{"compound": "ZrNiGe", "space_group": "P4/nmm", "method": "MACE-MPA-0 (machine-learned potential)", "formation energy [eV per atom]": -0.8}